DFT results

r2SCAN run on cubic barium fluoride [No. 225] finished: ω_max(Γ) of the simulation cell = 244.5 cm^-1
LC-ωPBE run on LaYGeMoO8 [I-4] finished: ω_max(Γ) of the simulation cell = 965.1 cm^-1
MACE-MPA-0 (machine-learned potential) run on CdGe2 [No. 166] finished: ω_max(Γ) of the simulation cell = 194.6 cm^-1
r2SCAN run on BaHN [No. 63] finished: ω_max(Γ) of the simulation cell = 3236 cm^-1